| Formula | Method | Elongation of the equilibrium shape | Flatness of the equilibrium shape | Share of the equilibrium shape on its main form of face [%] | Mean surface energy of the equilibrium shape [J/m²] | Formation energy of a 5 nm particle [eV per atom] | Sphericity of the equilibrium shape |
|---|---|---|---|---|---|---|---|
| orthorhombic perovskite gadolinium orthogallate | r2SCAN meta-GGA | 1.07 | 1 | 57 | 1.42 | -2.811 | 0.931 |